First-principles data

Calculations on Cu2IrHg (space group P4/mmm) with PET-OMAD-S (machine-learned potential) yield an E_form of 0.17 eV/atom.
With DFT (PBEsol), we obtain for Pb4CdSe2Te3 (space group R3m) a Debye temperature ΘD from the average sound velocity of 174.0 K.
With r2SCAN meta-GGA, we obtain for TaSi3CGe3 (space group R3m) a theoretical band gap of 0.00 eV.
With optB86b-vdW, we obtain for Nb4Au (space group I4/m) an average DOS within approximately ±0.2 eV of the Fermi level of 0.979 states/eV per atom.
Calculations on ordered Cs0.25K0.25Na0.5C (space group Pmm2) with r2SCAN meta-GGA yield a volumetric mass density of 2.510 g cm⁻³, an average nearest-neighbor distance of 2.094 Å, a lattice constant a of 4.463 Å, a lattice constant b of 5.474 Å, a c-axis length of 7.203 Å and an average distance from K to its 10 nearest neighbors of 3.385 Å.
Calculations on Zr4P2Se3S (space group Pm) (-0.75% uniaxial strain along [100]) with r2SCAN+D3(BJ) yield an E(ε) − E(0) of 0.547 meV/atom and a σ_uniaxial (tensile > 0) of -1.084 GPa.
With HSE06+D3(BJ), we obtain for Po3TeCl4 (space group Cm) an effective mass of electrons of 0.26 mₑ.
Calculations on SrHfPt2 (space group P4/mmm) with DFT-LDA (remark: without LO-TO splitting) yield an ω_max(Γ) of 166 cm⁻¹.
With BEEF-vdW, we obtain for Zr6ScGa2P3 (space group C2/m) an E_form of -0.74 eV/atom.
With DFT (PBEsol), we obtain for MgTaNi2 (space group P4/mmm) a ⟨ρλ⟩ (orientational average) of 12.37 10⁻¹⁶ Ω m², a basal-plane ρλ of 11.54 10⁻¹⁶ Ω m², a ρλ figure of merit for c-axis transport of 14.45 10⁻¹⁶ Ω m², a Poisson's ratio (Voigt–Reuss–Hill average) of 0.299, an aggregate compressional wave velocity VP of 4.526 km/s and a transverse wave speed cT in a polycrystalline solid of 2.423 km/s.
With DFT (PBEsol), we obtain for Y2PtAu (space group Amm2) an average DOS within approximately ±0.2 eV of the Fermi level of 0.619 states/eV per atom, an average electron speed at the Fermi level of 4.442 10⁵ m/s, a G_VRH of 31.66 GPa, a Young's modulus (Voigt–Reuss–Hill average) of 86.13 GPa, an isotropically averaged Drude plasma energy of 4.161 eV and a ⟨ρλ⟩ (orientational average) of 15.69 10⁻¹⁶ Ω m².
Calculations on WMo2Cr (space group F-43m) (-1.5% (001) biaxial strain) with BEEF-vdW yield a theoretical band gap of 0.00 eV.
Calculations on GaAlBP3 (space group P3m1) (+0.75% (0001) biaxial strain) with HSE06 hybrid DFT yield a theoretical minimum direct band gap of 1.860 eV.
With DFT (PBEsol), we obtain for spinel In5AgS8 an average DOS within approximately ±0.4 eV of the Fermi level of 0.244 states/eV per atom and a highest phonon frequency at q = 0 for the cell used in the calculation of 360.7 cm⁻¹.
Calculations on Ta4InGeN2 (space group P-6m2) with HISS yield an average DOS within approximately ±0.2 eV of the Fermi level of 0.325 states/eV per atom.
Calculations on W2Mo4RuRh (space group Pmmm) with HSE06 hybrid DFT (remark: doubtful: it includes the strain energy of another functional's geometry) yield an E_form of 0.09 eV/atom.